Simulation summary

Q: What does r2SCAN+rVV10 give for Ba(OH)2·3H2O (Pnma)?
A: The energy above the hull (EAH) is 0.0 meV atom⁻¹, the atomisation energy per atom is 3.93 eV atom⁻¹ and the density ρ is 3.02 g cm⁻³.